Within r²SCAN, substitutional sulfur on the tellurium site (STe) in monoclinic Sc₄CuTe (P2₁/m) (sublattice concentration 1/4) is found to have a D(E) averaged from about 0.4 eV below to about 0.4 eV above EF of 0.949 states/eV per atom.